We ran PBEsol on ZrO2 in Pca21 and found that its E$_{form}$ is -3.51 eV per atom. Experimentally, ZrO2 (α, monoclinic, P21/c) has a formation enthalpy of -263.04 kcal/mol (single crystal, 298.15 K).
We ran r2SCAN on Ga$_{5}$SbAs$_{4}$ in I$\bar{4}$ and found that its E$_{form}$ is -0.40 eV per atom.
When LiTiPdAl in F$\bar{4}$3m is calculated with r2SCAN, the E$_{form}$ is -0.62 eV per atom.
When RbScTeSe in P1 is calculated with PBEsol, the E$_{form}$ is -1.41 eV per atom.